Simulation summary

Crystal  Space group  Case  Method  Remark  Result
gas-phase reaction Ir(acac)(cod) → Ir(CH3)(cod) + CH3C(O)CHCO  -  acac: acetylacetonate, cod: 1,5-cyclooctadiene  r2SCAN+rVV10//PBE0-D3(BJ)  not checked against measurements  reaction enthalpy at 298 K 318.0 kJ/mol
N_O in amorphous In-Ga oxide (In:Ga = 1:5)  -  at an O site with original bond lengths of 1.83 and 1.85 Å (Ga–O) and 2.13 Å (In–O)  HISS  a learned potential made the glass; not checked against measurements, and a related check on crystals missed; one site in one model  reaction energy of filling the O vacancy (negative if favourable) (from ½N2, charge 0 when empty and -1 when filled, Fermi level at the conduction band minimum) -1.29 eV; reaction energy of filling the O vacancy (negative if favourable) (from ½N2, charge +2 when empty and -1 when filled, Fermi level at the conduction band minimum) -4.12 eV
the aqueous reaction H2O2 + Zn(OH)(OSn(OH)3)(H2O)2 → Zn(OH)(OOH)(H2O)2 + Sn(OH)4  -  undissociated molecules at 1 mol/L in pure water, no explicit solvent  r2SCAN-D4/SMD//B3LYP-D4  checked against only a few measurements  Gibbs energy of reaction at 25 °C 4.3 kJ/mol
beta-Si₃N₄  #176  Pt atom occupying a Si lattice site, charge +1, spin 1/2, about Cs symmetry, nucleus: N with 2 Si at 1.72 to 1.74 Å and 1 Pt at 1.96 Å, 1.96 Å from the atom with the most spin, mean of 2 alike  HSE06  -  principal ¹⁴N hyperfine value (smallest in size) -3.06 MHz; principal ¹⁴N hyperfine value (middle in size) -6.35 MHz; principal ¹⁴N hyperfine value (largest in size) 20.6 MHz; core-polarization part of the isotropic ¹⁴N hyperfine coupling -7.14 MHz